amorphous InGaZnO4 of low density (4.75 g/cm³), O atom (bonded to 1 In and 2 Zn; 3.10 Å from the defect) at an O vacancy holding one H (charge -1; as H on metal; the missing O was bonded to 2 In and 1 Zn; nearest metals In at 1.4 Å, In at 2.4 Å, Zn at 2.6 Å, Ga at 3.1 Å and In at 3.7 Å)
functional: r2SCAN meta-GGA
remark: such values missed their lab check; a learned potential made the glass; metals trap two of the electrons, and in HSE06 such forms are almost never as stable as charge +1
¹⁷O quadrupole coupling C_Q (eQV_zz/h): 4.80 MHz
EFG asymmetry parameter η: 0.53